Relaxed structures from a DFT study of interstitial Ar in B4C (Cm)

They can include metastable forms and reference structures, such as a clean host or a free molecule. Learned potentials proposed many of the starting structures, and made any amorphous part.

A periodic cell (ArB96C24), relaxed in r2SCAN with forces of up to 0.10 eV/Å left:
121
Lattice="-4.8622 0 8.8409 -8.7521 -5.594 -0.0004 8.7521 -5.594 0.0004" pbc="T T T"
B 0.872 -9.762 0.5
B -3.496 -6.957 0.514
B 0.874 -7.035 0.5
B 5.256 -6.954 0.513
B -3.491 -4.247 0.509
B 0.888 -4.174 0.531
B 5.256 -4.241 0.515
B 0.89 -1.437 0.53
B -1.996 -9.302 1.342
B -1.997 -7.495 1.34
B -6.358 -6.485 1.337
B 2.379 -6.511 1.33
B -6.374 -4.692 1.327
B 2.395 -4.72 1.334
B -1.989 -3.704 1.316
B -1.99 -1.906 1.315
B -0.577 -10.305 1.401
B -4.945 -7.482 1.418
B 3.803 -7.483 1.357
B -0.578 -6.493 1.404
B -0.567 -4.688 1.414
B -4.947 -3.722 1.356
B 3.808 -3.717 1.421
B -0.566 -0.92 1.417
B 0.921 -9.776 2.235
B 0.922 -7.02 2.235
B -3.439 -6.965 2.271
B 5.313 -6.993 2.265
B -3.437 -4.211 2.262
B 0.968 -4.192 2.262
B 5.316 -4.236 2.271
B 0.969 -1.417 2.262
B -2.493 -2.805 2.728
B -2.581 -8.396 2.787
B -6.931 -5.582 2.784
B 1.821 -5.619 2.784
B -4.524 -2.808 2.772
B -4.357 -8.398 2.889
B -8.725 -5.596 2.885
B 0.024 -5.606 2.885
C 0.887 -8.396 2.999
C -3.316 -5.588 3.116
C 5.438 -5.614 3.116
C 1.199 -2.804 3.052
B -0.42 -8.392 3.503
B -0.137 -2.806 3.47
B -4.664 -5.567 3.595
B 4.09 -5.637 3.592
C -5.518 -2.811 4.032
C -1.453 -2.803 4.008
C -1.688 -8.397 4.111
C -6.004 -5.603 4.079
C 2.749 -5.603 4.078
B 1.767 -8.401 4.297
B -6.763 -8.4 4.41
C -5.047 -8.398 4.392
B -11.181 -5.591 4.441
C -9.434 -5.581 4.386
B -2.431 -5.611 4.442
C -0.687 -5.619 4.387
B -1.554 -9.745 4.949
B -5.918 -6.956 4.936
B -1.553 -7.05 4.949
B 2.867 -7.021 4.899
B -5.879 -4.186 4.901
B -1.463 -4.203 4.918
B 2.837 -4.25 4.936
B -1.452 -1.403 4.914
Ar -3.456 -2.789 5.002
B -4.409 -9.291 5.763
B -7.358 -7.489 5.842
B -4.408 -7.51 5.76
B 1.33 -7.509 5.827
B -8.763 -6.48 5.768
B -0.043 -6.521 5.758
B -8.795 -4.683 5.754
B -0.015 -4.722 5.768
B -7.427 -3.694 5.827
B 1.394 -3.712 5.844
B -2.953 -10.209 5.881
B -2.955 -6.582 5.883
B -2.976 -4.876 5.993
B -2.974 -0.723 5.999
B -4.484 -4.138 6.129
B -4.461 -1.507 6.102
B -1.433 -9.742 6.695
B -1.435 -7.052 6.694
B -10.203 -6.994 6.691
B -5.848 -6.982 6.679
B 2.778 -7 6.678
B -5.993 -4.206 6.683
B -1.456 -4.204 6.693
B 2.905 -4.225 6.679
B -4.976 -8.399 7.206
B -9.318 -5.582 7.211
B -0.569 -5.617 7.212
B -6.773 -8.4 7.322
B -6.84 -2.799 7.321
B -4.998 -2.81 7.269
B -2.335 -5.668 7.367
B -11.084 -5.533 7.368
C -1.32 -8.397 7.511
C -5.693 -5.604 7.485
C 3.046 -5.602 7.492
C -1.377 -2.802 7.501
B -7.039 -5.567 7.948
B -2.672 -8.398 7.977
B 1.703 -5.627 7.959
B -2.717 -2.806 8.01
C -4.017 -8.397 8.484
C -8.367 -5.599 8.489
C 0.376 -5.599 8.495
C -4.045 -2.806 8.554
C -7.504 -8.396 8.811
C -11.86 -5.584 8.816
B -4.848 -5.59 8.822
C -3.105 -5.618 8.819
B -9.212 -2.805 8.809
C -7.522 -2.801 8.794
B -0.494 -2.803 8.831
B -4.847 -0.022 8.821

A periodic cell (ArB96C24, charge +2), relaxed in r2SCAN with forces of up to 0.35 eV/Å left:
121
Lattice="-4.8622 0 8.8409 -8.7521 -5.594 -0.0004 8.7521 -5.594 0.0004" pbc="T T T"
B -0.016 -0.015 0.002
B 0.861 -9.786 0.532
B 0.964 -7.127 0.517
B -3.486 -6.925 0.52
B 5.096 -6.836 0.519
B 1.193 -4.276 0.466
B -3.696 -4.215 0.49
B 5.288 -4.185 0.512
B 0.885 -1.459 0.526
Ar -0.933 -3.594 1.004
B -1.966 -9.27 1.342
B -1.968 -7.479 1.331
B -2.55 -3.332 1.328
B -0.569 -10.275 1.438
B -4.933 -7.468 1.428
B 3.731 -7.479 1.447
B -0.483 -6.603 1.411
B -6.374 -6.507 1.358
B 2.415 -6.543 1.351
B 2.57 -4.768 1.374
B -6.414 -4.713 1.356
B -5.061 -3.677 1.437
B 3.885 -3.687 1.438
B -2.206 -1.633 1.414
B -0.616 -0.875 1.446
B -0.069 -5.003 1.451
B -3.39 -9.765 2.269
B 1.015 -7.08 2.291
B -3.411 -6.934 2.262
B 5.152 -6.861 2.314
B -7.816 -4.197 2.29
B -3.566 -4.177 2.306
B 1.184 -4.238 2.302
B 0.93 -1.447 2.278
B -2.525 -8.358 2.786
B 1.946 -5.662 2.819
B -6.941 -5.614 2.805
B -4.322 -8.361 2.902
B -8.735 -5.603 2.917
B -4.459 -2.751 2.947
B -2.711 -2.671 2.858
B 0.155 -5.659 2.964
C 1.092 -8.429 3.12
C -3.301 -5.549 3.076
C 5.437 -5.505 3.123
C 1.084 -2.85 3.088
B -0.255 -8.417 3.592
B -4.641 -5.598 3.589
B -0.257 -2.783 3.603
B 4.129 -5.552 3.652
C -1.629 -2.771 4.025
C -1.595 -8.381 4.08
C -5.982 -5.589 4.09
C 2.8 -5.623 4.146
B -2.428 -11.173 4.423
B -6.787 -8.391 4.419
C -5.059 -8.381 4.393
C -9.453 -5.58 4.397
B -2.415 -5.568 4.39
C -0.661 -5.588 4.377
C -5.114 -2.792 4.436
B -6.815 -2.815 4.453
B -1.565 -9.739 4.95
B -1.537 -7.015 4.915
B -5.92 -6.949 4.947
B -1.552 -4.136 4.909
B -1.548 -1.418 4.932
B 2.817 -6.971 4.99
B -5.941 -4.244 4.974
B 2.822 -4.235 4.959
B -0.029 -6.48 5.748
B -0.032 -4.671 5.728
B -4.42 -9.288 5.768
B -7.368 -7.468 5.847
B -4.407 -7.482 5.763
B -8.795 -6.486 5.755
B -2.981 -6.482 5.824
B -8.808 -4.688 5.768
B -2.99 -4.67 5.839
B -4.432 -3.704 5.782
B -4.429 -1.907 5.797
B -3.004 -10.282 5.861
B 1.372 -7.479 5.86
B -7.388 -3.712 5.88
B 1.385 -3.69 5.851
B -3.002 -0.912 5.856
B -1.462 -6.998 6.644
B -1.489 -9.761 6.691
B -5.853 -6.963 6.7
B 2.887 -6.968 6.728
B -5.868 -4.221 6.733
B -1.466 -4.151 6.657
B 2.893 -4.214 6.698
B -1.472 -1.419 6.683
B -4.986 -8.393 7.214
B -9.363 -5.587 7.205
B -0.588 -5.56 7.163
B -4.973 -2.81 7.243
B -6.774 -8.378 7.322
B -11.158 -5.601 7.333
B -2.34 -5.61 7.279
B -6.839 -2.761 7.335
C -1.414 -8.357 7.464
C 3.002 -5.587 7.53
C -1.28 -2.793 7.492
C -5.685 -5.596 7.573
B -2.75 -8.434 7.922
B -2.619 -2.772 7.932
B -7.051 -5.59 7.994
B 1.653 -5.564 7.995
C -4.045 -8.455 8.505
C -8.405 -5.555 8.495
C 0.303 -5.525 8.48
C -3.934 -2.843 8.496
B -9.206 -8.365 8.834
C -7.479 -8.362 8.809
B -0.632 -8.326 8.817
B -4.675 -5.708 8.778
C -2.975 -5.684 8.783
C -11.894 -5.616 8.823
C -7.742 -2.648 8.758

A periodic cell (ArB96C24, charge -2), relaxed in r2SCAN with forces of up to 0.28 eV/Å left:
121
Lattice="-4.8622 0 8.8409 -8.7521 -5.594 -0.0004 8.7521 -5.594 0.0004" pbc="T T T"
B -0.004 -11.18 0.021
B 0.05 -5.638 0.015
B -3.535 -4.185 0.436
B 0.88 -9.748 0.523
B 0.922 -7.072 0.531
B 5.308 -7.018 0.488
B -3.556 -6.931 0.48
B 0.951 -4.222 0.525
B 5.26 -4.242 0.503
B 0.936 -1.406 0.512
Ar -1.094 -2.88 0.755
B -1.985 -9.298 1.316
B -1.973 -7.527 1.281
B -6.35 -6.484 1.341
B 2.412 -6.515 1.34
B -6.362 -4.685 1.318
B -4.95 -7.497 1.428
B 3.773 -7.463 1.433
B 2.423 -4.722 1.362
B -4.988 -3.699 1.383
B 3.821 -3.708 1.433
B -0.518 -10.208 1.458
B -0.458 -6.64 1.466
B -2.145 -4.866 1.566
B -0.485 -4.94 1.595
B -0.562 -0.726 1.574
B -2.051 -1.517 1.691
B -3.418 -9.789 2.248
B -3.425 -6.987 2.21
B -3.477 -4.076 2.243
B 1.039 -7.075 2.284
B -7.773 -6.985 2.279
B 5.159 -6.926 2.297
B -7.744 -4.154 2.273
B 0.994 -4.22 2.291
B -2.534 -8.375 2.755
B -6.86 -5.574 2.792
B 1.881 -5.624 2.809
B -4.339 -8.37 2.902
C -3.078 -5.569 2.912
B -8.645 -5.534 2.947
B -2.649 -2.637 2.91
B 0.14 -5.687 2.962
B -4.357 -2.759 2.987
C 1.146 -8.414 3.107
C 5.491 -5.532 3.072
C 1.062 -2.801 3.082
B -4.504 -5.3 3.248
B 4.123 -5.671 3.43
B -0.217 -8.391 3.538
B -0.295 -2.792 3.545
C -1.57 -8.382 4.036
C -5.791 -5.546 3.998
C 2.836 -5.596 4.08
C -1.614 -2.793 4.108
B -2.424 -11.182 4.393
B -6.8 -8.362 4.409
C -5.065 -8.369 4.392
C -9.432 -5.569 4.391
B -2.393 -5.577 4.36
C -0.655 -5.613 4.397
B -6.767 -2.812 4.419
C -5.081 -2.793 4.43
B -1.556 -9.746 4.913
B -1.545 -7.021 4.903
B -5.873 -6.896 4.911
B -1.545 -4.152 4.933
B 2.835 -4.226 4.929
B -1.54 -1.418 4.932
B 2.833 -6.947 4.95
B -5.903 -4.249 4.95
B -8.791 -6.468 5.749
B -0.044 -6.498 5.749
B -0.032 -4.696 5.743
B -3.015 -10.282 5.813
B -4.431 -9.272 5.762
B -4.435 -7.455 5.78
B 1.379 -7.477 5.788
B -7.36 -7.432 5.819
B -3.006 -6.478 5.795
B -8.804 -4.683 5.752
B -3.001 -4.679 5.815
B -7.37 -3.728 5.797
B -4.437 -3.705 5.79
B 1.384 -3.685 5.827
B -4.431 -1.901 5.778
B -3.01 -0.904 5.824
B -1.515 -9.763 6.648
B -1.505 -7.007 6.637
B 2.869 -6.981 6.707
B -5.913 -6.891 6.743
B -1.472 -4.181 6.666
B 2.881 -4.209 6.688
B -1.483 -1.407 6.659
B -5.904 -4.237 6.75
B -5.024 -8.362 7.207
B -9.373 -5.586 7.179
B -0.608 -5.605 7.189
B -6.956 -2.801 7.223
B -4.971 -2.804 7.202
B -6.797 -8.365 7.29
B -11.168 -5.588 7.282
B -2.398 -5.599 7.286
C -1.541 -8.373 7.403
C 2.987 -5.587 7.545
C -1.289 -2.795 7.467
C -5.869 -5.562 7.682
B -2.838 -8.395 7.919
B -2.62 -2.801 7.926
B 1.645 -5.652 8.045
C -4.109 -8.409 8.52
C -8.59 -5.607 8.49
C 0.295 -5.597 8.491
C -7.956 -2.816 8.454
C -3.932 -2.808 8.475
B -0.693 -8.384 8.748
B -7.12 -5.406 8.653
B -9.217 -8.395 8.818
C -7.493 -8.395 8.785
C -11.879 -5.586 8.795
C -3.103 -5.628 8.8

A periodic cell (ArB96C24, charge -1, net moment 1 μB), relaxed in r2SCAN with forces of up to 0.26 eV/Å left:
121
Lattice="-4.8622 0 8.8409 -8.7521 -5.594 -0.0004 8.7521 -5.594 0.0004" pbc="T T T"
B -0.001 -11.172 0.017
B 0.049 -5.64 0.018
B -3.491 -4.202 0.448
B 0.884 -9.741 0.522
B 0.928 -7.073 0.529
B 5.307 -7.012 0.478
B -3.541 -6.937 0.483
B 0.956 -4.219 0.523
B 5.257 -4.241 0.503
B 0.937 -1.403 0.508
Ar -1.082 -2.877 0.796
B -1.986 -9.294 1.32
B -1.973 -7.523 1.29
B -6.35 -6.482 1.336
B 2.421 -6.52 1.337
B -6.361 -4.686 1.315
B -4.948 -7.491 1.425
B 3.782 -7.487 1.404
B 2.427 -4.723 1.357
B -4.985 -3.705 1.395
B 3.82 -3.704 1.428
B -0.514 -10.197 1.457
B -0.457 -6.646 1.463
B -0.494 -4.955 1.59
B -2.158 -4.825 1.632
B -2.036 -1.496 1.633
B -0.551 -0.711 1.563
B -3.431 -6.989 2.22
B 5.332 -4.199 2.248
B 1.044 -7.077 2.281
B -7.772 -6.987 2.276
B 5.201 -6.95 2.279
B -7.74 -4.15 2.273
B 0.993 -4.222 2.29
B -3.505 -4.08 2.255
B -2.538 -8.378 2.762
B -6.863 -5.576 2.788
B 1.89 -5.626 2.803
B -4.342 -8.377 2.906
C -3.083 -5.562 2.925
B -8.646 -5.531 2.946
B -2.665 -2.686 2.912
B 0.142 -5.692 2.962
B -4.391 -2.745 2.96
C 1.143 -8.412 3.107
C 5.466 -5.553 3.066
C 1.07 -2.803 3.081
B -4.514 -5.384 3.271
B -0.22 -8.393 3.542
B 4.13 -5.6 3.541
B -0.277 -2.794 3.564
C -1.573 -8.381 4.038
C -5.804 -5.559 4.004
C 2.817 -5.59 4.098
C -1.612 -2.792 4.086
B -6.8 -8.361 4.412
C -5.069 -8.367 4.397
C -9.437 -5.568 4.385
B -2.392 -5.577 4.369
C -0.651 -5.616 4.397
B 6.323 -5.591 4.39
B -6.773 -2.81 4.419
C -5.089 -2.785 4.42
B -1.56 -9.746 4.91
B -1.546 -7.023 4.905
B -5.886 -6.902 4.92
B -5.898 -4.248 4.942
B -1.539 -4.155 4.926
B 2.823 -4.216 4.942
B -1.544 -1.419 4.926
B 2.826 -6.948 4.956
B -8.796 -6.471 5.744
B -8.806 -4.684 5.746
B -0.033 -4.695 5.744
B -3.018 -10.282 5.814
B -4.433 -9.268 5.764
B -4.438 -7.453 5.781
B 1.375 -7.479 5.793
B -7.367 -7.434 5.823
B -3.008 -6.476 5.798
B -0.046 -6.499 5.752
B -3 -4.673 5.813
B -7.369 -3.731 5.795
B -4.435 -3.702 5.783
B 1.379 -3.682 5.834
B -4.434 -1.9 5.776
B -3.012 -0.906 5.824
B -1.515 -9.762 6.645
B -1.508 -7.004 6.638
B 2.868 -6.978 6.708
B -5.914 -6.894 6.743
B -5.896 -4.235 6.741
B -1.472 -4.176 6.663
B 2.88 -4.206 6.692
B -1.484 -1.41 6.656
B -5.025 -8.361 7.209
B -9.379 -5.586 7.175
B -0.612 -5.601 7.188
B -6.938 -2.805 7.222
B -4.974 -2.803 7.203
B -6.799 -8.365 7.295
B -11.17 -5.588 7.281
B -2.402 -5.594 7.285
C -1.536 -8.374 7.407
C 2.992 -5.585 7.543
C -1.292 -2.794 7.468
C -5.858 -5.561 7.674
B -2.841 -8.389 7.91
B -2.625 -2.801 7.926
B 1.647 -5.638 8.032
C -4.107 -8.405 8.517
C -8.581 -5.611 8.482
C 0.297 -5.595 8.488
C -7.936 -2.835 8.456
C -3.938 -2.808 8.476
B -7.125 -5.4 8.587
B -0.669 -8.369 8.724
B -9.218 -8.393 8.816
C -7.496 -8.394 8.788
C -11.878 -5.584 8.792
C -3.102 -5.623 8.8

A periodic cell (ArB96C24, charge +1, net moment 1 μB), relaxed in r2SCAN with forces of up to 0.27 eV/Å left:
121
Lattice="-4.8622 0 8.8409 -8.7521 -5.594 -0.0004 8.7521 -5.594 0.0004" pbc="T T T"
B 0.877 -9.757 0.496
B 0.881 -7.035 0.496
B -3.467 -6.946 0.495
B 5.251 -6.949 0.523
B -3.464 -4.249 0.498
B 0.898 -4.165 0.525
B 5.257 -4.232 0.515
B 0.887 -1.431 0.521
B -1.991 -9.297 1.339
B -1.989 -7.494 1.337
B -6.359 -6.489 1.331
B 2.381 -6.506 1.336
B -6.369 -4.698 1.322
B 2.399 -4.708 1.337
B -1.989 -3.692 1.33
B -1.997 -1.895 1.335
B -0.573 -10.292 1.398
B -4.932 -7.467 1.403
B 3.801 -7.482 1.373
B -0.579 -6.492 1.392
B -0.569 -4.678 1.406
B -4.938 -3.735 1.365
B 3.813 -3.703 1.416
B -0.568 -0.914 1.417
B 0.933 -9.772 2.234
B 0.923 -7.013 2.233
B -3.43 -6.96 2.263
B 5.308 -6.978 2.272
B -3.428 -4.222 2.261
B 0.96 -4.181 2.258
B 5.319 -4.226 2.267
B 0.96 -1.42 2.256
B -2.57 -8.392 2.782
B -6.937 -5.588 2.774
B 1.811 -5.607 2.779
B -4.476 -2.809 2.784
B -2.523 -2.799 2.758
B -4.351 -8.39 2.881
B -8.728 -5.593 2.88
B 0.015 -5.6 2.879
C 0.95 -8.391 3.01
C -3.314 -5.593 3.12
C 5.434 -5.6 3.116
C 1.158 -2.801 3.057
B -0.369 -8.397 3.503
B -0.177 -2.807 3.503
B -4.668 -5.58 3.577
B 4.084 -5.61 3.581
C -1.5 -2.806 4.036
C -1.651 -8.398 4.089
C -6.012 -5.602 4.07
C 2.74 -5.596 4.069
C -5.477 -2.829 4.051
B -2.43 -11.176 4.434
B -6.776 -8.398 4.4
C -5.055 -8.398 4.381
B 1.757 -8.391 4.359
C -9.444 -5.586 4.378
B -2.436 -5.625 4.447
C -0.695 -5.609 4.386
B -1.553 -9.74 4.939
B -1.535 -7.059 4.942
B -5.921 -6.963 4.918
B 2.836 -7.008 4.873
B -5.942 -4.195 4.884
B -1.487 -4.205 4.93
B 2.824 -4.247 4.932
B -1.484 -1.405 4.922
Ar -3.527 -2.832 5.135
B -4.403 -7.528 5.748
B -8.811 -4.688 5.74
B -4.415 -9.298 5.759
B -7.364 -7.481 5.835
B 1.329 -7.48 5.827
B -8.774 -6.483 5.754
B -0.039 -6.504 5.755
B -0.028 -4.71 5.771
B -7.466 -3.681 5.812
B 1.384 -3.702 5.844
B -2.949 -10.201 5.876
B -2.934 -6.626 5.878
B -2.998 -4.936 6.016
B -4.447 -1.501 6.037
B -2.97 -0.712 5.979
B -4.595 -4.539 6.357
B -1.43 -9.743 6.694
B -1.411 -7.068 6.693
B -10.204 -6.995 6.694
B -5.849 -6.99 6.659
B 2.804 -7.001 6.687
B -1.474 -4.215 6.704
B 2.898 -4.224 6.675
B -6.051 -4.113 6.68
B -4.975 -8.4 7.205
B -9.298 -5.583 7.206
B -0.566 -5.619 7.217
B -6.773 -8.394 7.326
B -6.875 -2.751 7.343
B -5.062 -2.798 7.305
B -2.317 -5.694 7.378
C -5.556 -5.553 7.392
B -11.078 -5.533 7.368
C -1.307 -8.404 7.517
C 3.038 -5.604 7.486
C -1.374 -2.806 7.502
B -6.95 -5.538 7.823
B -2.664 -8.401 7.968
B 1.702 -5.595 7.987
B -2.708 -2.796 8.017
C -8.27 -5.593 8.448
C -4.011 -8.393 8.477
C 0.372 -5.595 8.504
C -4.052 -2.8 8.523
C -7.498 -8.391 8.809
C -11.859 -5.582 8.81
B -4.832 -5.581 8.83
C -3.09 -5.621 8.825
B -9.219 -2.807 8.826
C -7.535 -2.783 8.815
B -0.482 -2.794 8.824
B -4.848 -0.014 8.815

A periodic cell (ArB96C24, charge +2), relaxed in r2SCAN with forces of up to 0.79 eV/Å left:
121
Lattice="-4.8622 0 8.8409 -8.7521 -5.594 -0.0004 8.7521 -5.594 0.0004" pbc="T T T"
B 4.339 -8.388 0
C -7.055 -5.591 0.011
B 8.719 -5.592 0.006
B 4.342 -2.798 0
B 0.839 -9.752 0.539
B -3.539 -6.961 0.494
B 0.914 -7.049 0.493
B 5.221 -6.95 0.526
B -3.539 -4.223 0.496
B 5.226 -4.234 0.526
B 0.914 -4.134 0.492
B 0.841 -1.43 0.539
B -2.016 -9.317 1.34
B -2.032 -7.54 1.296
B 2.39 -6.503 1.341
B 2.391 -4.682 1.34
B -2.035 -3.645 1.298
B -2.017 -1.869 1.338
B -0.616 -10.281 1.421
B -4.962 -7.458 1.448
B 3.794 -7.5 1.443
B -6.416 -6.491 1.396
B -0.477 -6.538 1.381
B -6.416 -4.695 1.395
B -0.477 -4.641 1.377
B -4.963 -3.724 1.448
B 3.798 -3.683 1.444
B -0.615 -0.901 1.423
B -1.722 -5.585 1.914
B -3.38 -6.982 2.241
B -3.38 -4.201 2.242
B 0.873 -9.754 2.281
B 0.967 -7.028 2.285
B 5.298 -6.97 2.285
B 0.966 -4.153 2.285
B 5.301 -4.212 2.285
B 0.874 -1.428 2.281
B -2.56 -8.401 2.792
B -7.101 -5.591 2.844
B 1.851 -5.59 2.781
B -2.563 -2.78 2.793
B -4.375 -8.365 2.916
B -8.833 -5.591 2.9
C -2.81 -5.589 2.874
B -4.376 -2.817 2.916
B 0.084 -5.592 2.971
C 1.033 -8.381 3.11
C 5.42 -5.591 3.102
C 1.033 -2.802 3.11
B -0.298 -8.418 3.614
Ar -4.797 -5.593 3.625
B 4.089 -5.59 3.609
B -0.298 -2.762 3.614
C -1.638 -8.395 4.094
C 2.744 -5.59 4.095
C -1.638 -2.786 4.093
C -6.386 -5.591 4.267
C -5.137 -8.36 4.405
C -9.517 -5.59 4.408
B -2.347 -5.591 4.39
C -0.652 -5.591 4.448
B 6.268 -5.592 4.438
C -5.137 -2.82 4.406
B 1.881 -2.816 4.449
B 1.88 -8.367 4.45
B -1.616 -9.753 4.962
B -6.121 -6.965 5.029
B -1.56 -7.042 4.958
B 2.777 -6.954 4.957
B -6.116 -4.215 5.029
B 2.779 -4.229 4.956
B -1.559 -4.14 4.96
B -1.614 -1.429 4.96
B -4.475 -9.275 5.769
B -4.495 -7.468 5.756
B -8.868 -6.498 5.788
B -3.034 -6.495 5.818
B -0.065 -6.49 5.801
B -8.868 -4.687 5.786
B -3.034 -4.686 5.815
B -0.065 -4.695 5.798
B -4.494 -3.716 5.76
B -4.476 -1.911 5.768
B -3.061 -10.272 5.867
B -7.472 -7.526 5.912
B 1.339 -7.451 5.883
B -7.47 -3.656 5.914
B 1.34 -3.73 5.885
B -3.061 -0.91 5.869
B -1.545 -9.764 6.71
B -5.925 -6.98 6.729
B -1.517 -7.017 6.692
B 2.856 -6.958 6.706
B -5.925 -4.201 6.729
B -1.516 -4.166 6.694
B 2.858 -4.224 6.704
B -1.544 -1.419 6.708
B -5.026 -8.388 7.218
B -9.426 -5.591 7.223
B -0.64 -5.592 7.223
B -5.027 -2.793 7.219
B -6.819 -8.417 7.343
B -2.423 -5.592 7.295
B -6.819 -2.767 7.345
B -11.212 -5.592 7.352
C -1.382 -8.383 7.523
C -5.753 -5.591 7.539
C 2.998 -5.59 7.527
C -1.38 -2.799 7.523
B -7.118 -5.591 7.923
B -2.728 -8.422 7.968
B 1.647 -5.592 7.99
B -2.727 -2.759 7.967
C -4.062 -8.401 8.498
C -8.44 -5.591 8.486
C 0.306 -5.591 8.513
C -4.059 -2.78 8.498
C -7.538 -8.411 8.8
B -4.805 -5.592 8.777
C -3.119 -5.59 8.789
C -7.539 -2.768 8.801

A periodic cell (ArB96C24, charge +1, net moment 1 μB), relaxed in r2SCAN with forces of up to 0.15 eV/Å left:
121
Lattice="-4.8622 0 8.8409 -8.7521 -5.594 -0.0004 8.7521 -5.594 0.0004" pbc="T T T"
B -0.005 -11.164 0.038
B -0.002 -5.619 0.034
B 0.891 -9.729 0.532
B 0.888 -7.054 0.531
B -3.493 -6.954 0.51
B 5.247 -7.01 0.473
B -3.48 -4.191 0.478
B 0.935 -4.196 0.519
B 5.266 -4.235 0.507
B 0.944 -1.399 0.517
Ar -1.093 -2.77 0.794
B -1.969 -9.269 1.335
B -1.972 -7.507 1.336
B 2.377 -6.504 1.331
B -6.371 -4.692 1.331
B 2.405 -4.71 1.346
B -4.933 -7.486 1.43
B 3.717 -7.506 1.396
B -6.346 -6.485 1.352
B -5.025 -3.701 1.403
B 3.82 -3.709 1.429
B -0.497 -10.16 1.47
B -0.502 -6.608 1.473
B -0.553 -4.914 1.589
B -0.565 -0.663 1.605
B -2.132 -4.409 1.835
B -2.164 -1.046 1.942
B 5.339 -4.204 2.247
B 1.024 -9.725 2.287
B 1.018 -7.054 2.288
B 5.138 -7.084 2.274
B -7.783 -6.982 2.291
B -3.415 -6.981 2.25
B 0.973 -4.205 2.29
B -3.601 -4.141 2.287
B -2.535 -8.389 2.791
B -6.867 -5.575 2.803
B 1.892 -5.612 2.801
B -4.334 -8.392 2.917
B -2.666 -2.811 2.924
B 0.123 -5.675 2.968
C -3.175 -5.571 3.016
C 5.627 -5.634 2.988
B -8.626 -5.508 2.972
B -4.479 -2.813 2.951
C 1.137 -8.39 3.111
C 1.063 -2.797 3.094
B 4.238 -5.664 3.431
B -4.544 -5.546 3.482
B -0.224 -8.39 3.552
B -0.277 -2.802 3.591
C 2.916 -5.6 4.045
C -1.571 -8.391 4.063
C -5.871 -5.589 4.061
C -1.621 -2.797 4.105
C -5.06 -8.39 4.396
B -11.146 -5.608 4.42
C -9.405 -5.568 4.415
B -2.398 -5.586 4.412
C -0.657 -5.617 4.411
B -6.79 -2.797 4.429
C -5.113 -2.802 4.422
B 1.956 -2.8 4.412
B -1.545 -9.748 4.93
B -5.902 -6.95 4.932
B -1.544 -7.033 4.928
B 2.849 -6.944 4.944
B 2.861 -4.243 4.924
B -5.912 -4.245 4.95
B -1.532 -4.168 4.95
B -1.527 -1.432 4.954
B -3.004 -10.29 5.822
B -4.413 -9.293 5.765
B -7.357 -7.477 5.837
B -4.414 -7.491 5.765
B 1.384 -7.464 5.808
B -8.778 -6.488 5.768
B -3.001 -6.493 5.827
B -0.044 -6.502 5.766
B -8.796 -4.69 5.767
B -2.997 -4.681 5.84
B -0.027 -4.706 5.762
B -7.372 -3.718 5.814
B -4.424 -3.699 5.776
B 1.398 -3.718 5.835
B -4.421 -1.905 5.772
B -2.996 -0.919 5.842
B -1.5 -9.774 6.667
B -5.855 -6.961 6.694
B -1.497 -7.014 6.664
B 2.89 -6.97 6.704
B -5.866 -4.218 6.707
B -1.467 -4.178 6.686
B 2.901 -4.23 6.69
B -1.466 -1.421 6.685
B -4.991 -8.391 7.208
B -9.37 -5.588 7.208
B -0.615 -5.604 7.207
B -6.897 -2.796 7.236
B -4.96 -2.798 7.206
B -6.772 -8.394 7.305
B -11.163 -5.596 7.309
B -2.409 -5.598 7.309
C -1.474 -8.394 7.44
C -1.278 -2.799 7.489
C -5.75 -5.596 7.555
C 3.007 -5.594 7.553
B -2.792 -8.389 7.936
B -2.613 -2.799 7.943
B -7.101 -5.57 8.021
B 1.654 -5.622 8.012
C -4.076 -8.391 8.517
C -8.449 -5.598 8.501
C 0.309 -5.596 8.504
C -7.883 -2.789 8.514
C -3.935 -2.797 8.476
B -9.205 -8.394 8.828
C -7.482 -8.39 8.803
B -0.661 -8.405 8.785
C -11.878 -5.585 8.813
C -3.127 -5.606 8.811
